First-principles data

We ran WC on Nb₂GeAs₃ (P4̄m2) and found that its electronic DOS in a window of about ±0.2 eV centered on the Fermi energy is 0.285 states/eV per atom.
We ran HSE06 on MgSn₂Se₃ (C2/c) and found that its average volume per atom is 25.3 Å^3/atom.
When CrMn₂ (Fd3̄m) is calculated with WC, the electronic DOS in a window of about ±0.2 eV centered on the Fermi energy is 1.431 states/eV per atom.
When Mn₃ZnSeTe₃ (P3m1) is calculated with PET-OMat-S (machine-learned potential), the VRH shear modulus G is 12.90 GPa, the Hill Young's modulus EH is 34.84 GPa, the second-order elastic constant C11 is 56.07 GPa, the second-order elastic constant C12 is 29.87 GPa, the second-order elastic constant C13 is 28.33 GPa and the second-order elastic constant C33 is 65.41 GPa.
When Sn₄N₅ (C2/m) is calculated with r2SCAN, the density ρ is 7.362 g/cm3, the mean nearest-neighbor separation is 2.184 Å, the lattice parameter a is 10.92 Å, the b lattice parameter is 3.255 Å, the lattice constant c is 8.245 Å and the conventional unit cell angle β is 123.0 degrees.
We ran HSE06 on Ni2In-type MnNiSi and found that its computed band gap Eg is 0.00 eV.
We ran SevenNet-0 (machine-learned potential) on calcite-type iron borate ([0001] axis strained uniaxially by +1%) and found that its energy relative to the unstrained structure is 0.427 meV atom⁻¹ and its σ_uniaxial (tensile > 0) is 1.478 GPa.
We ran HSE06 on BaLaCuS₂Se (Cmcm) (+3% biaxial strain parallel to (100), zero out-of-plane strain) and found that its computed Eg^dir is 2.218 eV.
We ran r2SCAN on NiGe (P213) (-2% uniaxial strain along [111]) (remark: doubtful: the average over energy may be far from the value at the Fermi level itself, and can even change the other way) and found that its electronic DOS in a window of about ±0.2 eV centered on the Fermi energy is 0.383 states/eV per atom.
When AgSb2Cl12 (P-1) is calculated with vdW-DF2, the electronic DOS in a window of about ±0.4 eV centered on the Fermi energy is 0.581 states/eV per atom.
We ran DD-r²SCANH on beta-krypton difluoride and found that its computed Eg^dir is 8.560 eV.
We ran DD-r²SCANH on Ba₂MgB₂O₆ (R3̄m) and found that its computed band gap Eg is 8.14 eV.
We ran PBEsol on ordered Ta₀.₇₅Nb₀.₂₅N (Imm2) (under biaxial strain of -0.5% in the (010) plane) and found that its electronic DOS in a window of about ±0.2 eV centered on the Fermi energy is 0.047 states/eV per atom, its energy relative to the unstrained structure is 1.447 meV atom⁻¹ and its average in-plane stress (σxx + σyy)/2 (tensile > 0) is -4.153 GPa.
We ran PBEsol on CsCl-type RhIn (Pm-3m) (+1% biaxial strain in the (110) plane) and found that its electronic DOS in a window of about ±0.2 eV centered on the Fermi energy is 0.595 states/eV per atom, its avg. Fermi velocity vF is 3.850 10⁵ m/s, its energy relative to the unstrained structure is 2.005 meV atom⁻¹ and its average in-plane stress (σxx + σyy)/2 (tensile > 0) is 2.170 GPa.
When Y₂S₂Te (Immm) is calculated with r2SCAN, the density ρ is 4.054 g/cm3, the mean nearest-neighbor separation is 2.793 Å, the lattice parameter a is 4.195 Å, the b lattice parameter is 5.354 Å, the lattice constant c is 13.48 Å and the avg. NN distance at the Y site (6 neighbors) is 2.843 Å.
We ran r2SCAN on NbPt₅Zn₂ (I4/mmm) (under biaxial strain of -3% in the (001) plane) and found that its electronic DOS in a window of about ±0.2 eV centered on the Fermi energy is 0.337 states/eV per atom and its average in-plane stress (σxx + σyy)/2 (tensile > 0) is -9.930 GPa.
When InAl₃As₃P (Amm2) (shear strain of +1.5% between the [100] and [001] directions) is calculated with r2SCAN, the median energy of optical transitions is 4.718 eV, the energy relative to the unstrained structure is 0.875 meV atom⁻¹ and the tangential stress is 0.795 GPa.
We ran rMS-RPBEl on YAlC (Cmcm) (remark: doubtful: it includes the strain energy of another functional's geometry) and found that its E_form is -0.48 eV per atom.
When Li₄PtO₄ (I4/m) is calculated with HISS (remark: doubtful: it relaxed to a cell whose proportions differ from the given one's by over 8%; without LO-TO splitting), the top zone-centre optical mode is 754 1/cm.
When Ca₆Mg₂CN (P4/mmm) (under 0.5 GPa) is calculated with HSE06, the computed band gap Eg is 0.00 eV.
We ran LDA on LaMn2In2B (P4/mmm) (on the lattice of LaRu2In2B) and found that its net spin moment is 0.65 μB/atom.
When Sc3Sb2Te (C2/m) (C2/m order) is calculated with optB88-vdW (remark: doubtful: it includes the strain energy of another functional's geometry), the E_form is -1.10 eV per atom.
When Sr₂Ca₂SiGe (Imma) (+3% biaxial strain parallel to (001), zero out-of-plane strain) is calculated with PBEsol, the conduction-band effective mass is 0.29 m0.
When TlInZn₂Bi₂ (Cm) is calculated with PET-OMAD-S (machine-learned potential) (remark: without LO-TO splitting), the top zone-centre optical mode is 156 1/cm.
We ran HSE06 on Pb₂CdS₂Se (Imm2) (shear strain of +2.25% between the [001] and [100] directions) and found that its computed band gap Eg is 1.04 eV.
We ran HSE12s on RuCoCuAl (P4mm) (shear strain of +2.25% between the [001] and [110] directions) and found that its computed band gap Eg is 0.00 eV.
When AgAlSiO₄ (I4̄) is calculated with PBEsol, the conduction-band effective mass is 0.56 m0.
When Au₂In₂Sn (P3̄m1) is calculated with RPA@r²SCAN, the E_form is -0.12 eV per atom.
When Zr₂WSi₂ (P4/mbm) (under biaxial strain of +1.6% in the (001) plane) is calculated with TM, the electronic DOS in a window of about ±0.2 eV centered on the Fermi energy is 0.317 states/eV per atom, the energy relative to the unstrained structure is 9.253 meV atom⁻¹ and the average in-plane stress (σxx + σyy)/2 (tensile > 0) is 5.427 GPa.
We ran PBEsol on NbVBr₆ (Fm3̄m) and found that its average volume per atom is 32.7 Å^3/atom.
When ordered GeSe₀.₅Te₀.₅ (Pmn2₁) (+2.4% biaxial strain parallel to (010), zero out-of-plane strain) is calculated with evGW0@r²SCAN, the computed Eg^dir is 1.177 eV.
We ran SevenNet-0 (machine-learned potential) on SbGaN₂ (R3̄m) and found that its average volume per atom is 12.5 Å^3/atom.